{"formula": "full-Heusler Co2FeAl", "case": "uniaxial [111] strain of +1.5%", "xc": "EAM (force field)", "V/N [Å³ per atom]": 12}
{"formula": "SrGaScS4", "sg": "P4/nbm, no. 125", "xc": "HSE06", "V/N [Å³ per atom]": 25}
{"formula": "Sc2S3", "sg": "R-3, no. 148", "case": "at p = 0.5 GPa", "xc": "SCAN+rVV10", "V/N [Å³ per atom]": 21}
{"formula": "TiMoCu6", "sg": "P4/mmm, no. 123", "xc": "PET-OMat-S (machine-learned potential)", "V/N [Å³ per atom]": 13}